Computed values

Calculations on Ge2SnTiO6 (space group P4/mmm) with PBE yield a shear modulus (Hill average) of 74.86 GPa, a Young's modulus (Hill average) of 195.5 GPa, an elastic constant C11 of 268.6 GPa, an elastic constant C12 of 136.4 GPa and an elastic constant C13 of 104.0 GPa. Calculations on PtHfGe$_2$ (space group Pmn2$_1$) (-2% biaxial strain in the (001) plane) with PBE yield a volume of 17.9 Å³ per atom.